Calculations on the (11-20) surface of In2AlSb3 (space group P3m1) (4.5 Å film) with GGA-PBEsol yield a CBM depth below vacuum of 3.77 eV.